DFT results

crystal, symmetry, case, method, remark, result
MoSeS, P-3m1, "substitutional fluorine on the sulfur site (F_S), under the most favorable growth conditions for the defect", r2SCAN+rVV10 with HSE06 band edges, -, formation energy with Fermi level at valence band top (charge +1) 0.90 eV; formation energy with Fermi level at valence band top (charge 0) 1.48 eV; formation energy with Fermi level at valence band top (charge -1) 2.81 eV
cordierite (Al4Mg2Si5O18), -, "substitutional beryllium on the aluminum site (Be_Al), 8k position, fractional coordinates 0.25, 0.25, 0.25", r2SCAN with HSE06 band edges, further charges may be stable, emission width at 300 K (electron capture at charge 0) 0.88 eV